Computed values

crystal & symmetry & system & functional & remark & result \\
\hline
orthorhombic CsBi₂ClF₆ & Imm2 & - & r²SCAN & - & electronic permittivity 3.06 \\
cubic NaPtIn₂ & Fm3̄m & wavelength: 633, thickness: 10 & GGA-PBE & - & least plasma energy over polarisations 6.06 eV; energy of the lowest plasmon 11.29 eV; reflectance at 633 nm 70 %; plasmonic quality −ε1/ε2 at 633 nm 0.52; lightness L* 89; redness a* -6 \\
hexagonal ErOCl & P6₃mc & - & r2SCAN+rVV10 & 4f levels left out & theoretical least direct gap 5.38 eV \\
tetragonal LaRu₂Si₂ & I4/mmm & - & r²SCAN & - & density 7.39 g/cm³; energy above competing phases -106 meV/atom; states at Fermi level 0.37 per eV per atom \\
orthorhombic MgO₂ & Pnnm & temperature: 300 & Boltzmann equation in PET-MAD, on a structure that the potential relaxed and DFT didn't & - & share of the lattice thermal conductivity that is tunnelling between modes at 300 K by the Boltzmann equation in a learned potential 1 %; share of the heat-carrying phonons' scattering that is by four-phonon collisions at 300 K by the Boltzmann equation in a learned potential 8 %; free path beyond which half of the heat is carried at 300 K by the Boltzmann equation in a learned potential 29.1 nm \\
tetragonal LiOH & I4̄2d & - & r²SCAN & - & net magnetic moment 0.0 μB per atom \\
monoclinic LaBi₂Te₂I₅ & Pm & - & r2SCAN with spin-orbit coupling & - & valley splitting of the valence edge in r2SCAN 0.000 meV \\
rhombohedral Cs₃Zr₄Se₈ & R3m & - & r2SCAN+rVV10 & - & ratio of the middle to the lowest plasma frequency 11.9 \\
2H-WSeS & P63mc & - & r2SCAN+D4 & - & holes' least distance to the next band, among the states near their edge 0.46 eV; hole mass in the lightest direction 0.70 mₑ; hole mass in the heaviest direction 0.88 mₑ; holes' distance to the next band at their edge 0.90 eV; mean hole mass within the layers 0.70 mₑ \\
orthorhombic Li₅PSe₄Cl₂ & Amm2 & - & r2SCAN, static, by perturbation theory & - & static d for like polarisations in the best direction 28.13 pm/V; powder's static d 16.57 pm/V \\
Tl2BeSiTe4 & I-42m & - & r2SCAN+rVV10 & without LO-TO splitting & highest zone-center phonon frequency 432 cm⁻¹ \\
Sr2CaNbSb3O & Pnma & - & r²SCAN & - & net magnetic moment 0.0 μB per atom \\